First-principles data

With ωB97M-V/SMD//B3LYP-D4, we obtain for the solution-phase Si-Si bond oxidation of SiH2(SiH3)-SiH3 (Si cluster model, oxidizer: H2O2, solvent: water) (1 additional explicit water molecule(s), etchant 1 mol/L, stepwise oxidation) (remark: this method missed its lab check) an electronic energy of the reactant complex relative to the separated reactants of -15.0 kJ/mol, an electronic energy of the first transition state relative to the separated reactants (Si-O forms) of 83.7 kJ/mol, an electronic energy of the intermediate relative to the separated reactants (with the bond whole) of 82.6 kJ/mol, an electronic energy of the second transition state relative to the separated reactants (Si-O forms, Si-Si breaks and O-O breaks) of 85.4 kJ/mol and an electronic energy of the product complex relative to the separated reactants of -514.7 kJ/mol.
With ωB97M-V/SMD//B3LYP-D4, we obtain for Zr–O bond cleavage in Zr(OH)3-OZr(OH)3 (a cluster model of ZrO2) by H3PO4 in aqueous solution (extra explicit waters: 6, etchant: 1 M, path: new group binds to the metal first) (remark: this method missed its lab check; includes the metal's uptake of water; the metal may hold too few waters; forms with a further bridge, which can be much lower, were left out) an electronic energy of the reactant complex relative to the separated reactants of -214.7 kJ/mol, an electronic energy of the first transition state relative to the separated reactants (Zr-O forms) of -193.1 kJ/mol, an electronic energy of the intermediate relative to the separated reactants (with the bond whole and a new group other than water on the metal) of -246.2 kJ/mol, an electronic energy of the second transition state relative to the separated reactants (Zr-O breaks) of -176.8 kJ/mol and an electronic energy of the product complex relative to the separated reactants of -214.5 kJ/mol.